Computed values

Crystal & Case & Theory & Remark & Stable charge with the Fermi level at the VBM of amorphous InGaZn4O7 [e] & Stable charge with the Fermi level at the CBM of amorphous InGaZn4O7 [e] \\
\hline
gallium on the hafnium site near the interface of a-HfO$_2$ on a-InGaZn$_4$O$_7$ & 1.2 Å into the amorphous HfO2 from interface 2, at a site bonded to 6 O & TASK & one site in one model; shallow levels aren't counted & 1 & -1 \\